Calculated properties

Formula & Space group & System & Functional & Remark & Result \\
\hline
yttrium orthoaluminate & R3̄c & -3.6% uniaxial strain along [0001] & LDA & - & lowest q = 0 optical phonon frequency ν_opt (minus sign if imaginary) 98.01 1/cm \\
PdNiSi₄ & R3̄m & at 2.5 GPa & PBE & - & average DOS within approximately ±0.2 eV of the Fermi level 0.341 states/eV per atom \\
Pb₂TiSnO₆ & Fm3̄m & -1% uniaxial strain along [110] & PBEsol & - & calculated energy band gap 2.58 eV \\
AlAg₃ & Pm3̄m & - & EAM (force field) & without LO-TO splitting & highest optical phonon frequency at Γ 232 1/cm \\